CaNi4S4O4 (C2/m) by rev-vdW-DF2 (remark: doubtful: it includes the strain energy of another functional's geometry) → E_f -0.92 eV/atom